Within DFT-PBEsol, TaIn3 (I4/mmm) is found to have a formation enthalpy of 0.2 eV per atom.
CsRbSn2O3 (C2) was studied in DFT (LDA) (remark: doubtful: it includes the strain energy of another functional's geometry), where its formation enthalpy equals -1.5 eV per atom.
Hf2CN4 (P-3m1) was studied in DFT (LDA), where its formation enthalpy equals -1.4 eV per atom.
Within MS-B86bl, TaTi2N3 (R32) is found to have a formation enthalpy of -1.2 eV per atom.
BeAg2I4 (I-42m) was studied in DFT-r2SCAN, where its formation enthalpy equals -0.6 eV per atom.
MgCd2Se2Te (Imm2) was studied in vdW-DF-C09 (remark: doubtful: it includes the strain energy of another functional's geometry), where its formation enthalpy equals -0.7 eV per atom.
Within DFT-r2SCAN, HfAuAl (P6_3/mmc) is found to have a formation enthalpy of -0.6 eV per atom.
NbCoRuSi2 (I-4m2) was studied in DFT (LDA) (remark: doubtful: it includes the strain energy of another functional's geometry), where its formation enthalpy equals -0.5 eV per atom.
BaPt4Ga (F-43m) was studied in DFT-r2SCAN, where its formation enthalpy equals -0.5 eV per atom.
Within DFT-r2SCAN, Ag2NaAsSe4 (I-4) is found to have a formation enthalpy of -0.3 eV per atom.
Y4InZn (P4/mmm) was studied in DFT-r2SCAN, where its formation enthalpy equals -0.3 eV per atom.
Ta3SnPb2Se6 (P-62m) was studied in DFT-PBEsol, where its formation enthalpy equals -0.7 eV per atom.
RbVCl3 (P6_3/mmc) was studied in DFT-PBEsol (remark: not the ground state), where its formation enthalpy equals -1.6 eV per atom.
ordered MgIn0.5Ga0.5 (P4/mmm) was studied in rVV10, where its formation enthalpy equals -0.1 eV per atom.
In2GaAl3As6 (P31m) was studied in DFT-r2SCAN, where its formation enthalpy equals -0.5 eV per atom.
ZrRhPdAu (Pmmm) was studied in RPA@r²SCAN, where its formation enthalpy equals -0.7 eV per atom.
Within MS0, Fr2AsIBr4 (I4mm) is found to have a formation enthalpy of -1.2 eV per atom.
Within SCAN+rVV10, CaLu2Au3 (P4/mmm) is found to have a formation enthalpy of -1.1 eV per atom.
Within rVV10, ZnTlF6 (P-1) (remark: doubtful: it relaxed to a cell whose proportions differ from the given one's by over 8%) is found to have a formation enthalpy of -1.8 eV per atom.
BiAs3S2Te4 (R3m) was studied in DFT (LDA), where its formation enthalpy equals -0.1 eV per atom.
Within optPBE-vdW, Ba3NP (P63/mmc) is found to have a formation enthalpy of -0.9 eV per atom.
Within MACE-MPA-0 (machine-learned potential), ordered PbSnSe1.5Te0.5 (Pmmm) is found to have a formation enthalpy of -0.5 eV per atom.
Within optB88-vdW, ZnSn2 (Fm-3m) is found to have a formation enthalpy of 0.1 eV per atom.
Within vdW-DF, NaCaLaCl6 (P3) is found to have a formation enthalpy of -2.8 eV per atom.
Within DFT-PBEsol, YAl (Pm-3m) is found to have a formation enthalpy of -0.4 eV per atom.
InAlO3 (R-3) was studied in DFT-r2SCAN, where its formation enthalpy equals -2.5 eV per atom.
Ca4PdPtAu2P4 (Imm2) was studied in PET-OMat-S (machine-learned potential), where its formation enthalpy equals -1.0 eV per atom.
Within MS0, Pt3Ni2Ag (P4/mmm) (remark: doubtful) is found to have a formation enthalpy of -0.1 eV per atom.
Within RPA@r²SCAN, ZrTiSi (I4/mmm) is found to have a formation enthalpy of -0.8 eV per atom.
Within DFT-PBEsol, SrPd2SiAs (I4mm) is found to have a formation enthalpy of -0.8 eV per atom.
Within DFT (LDA), IrRh4Al5 (P4/m) (remark: doubtful: it includes the strain energy of another functional's geometry) is found to have a formation enthalpy of -1.0 eV per atom.
In4GaAsBi4 (R3m) was studied in optB88-vdW (remark: doubtful: it includes the strain energy of another functional's geometry), where its formation enthalpy equals 0.0 eV per atom.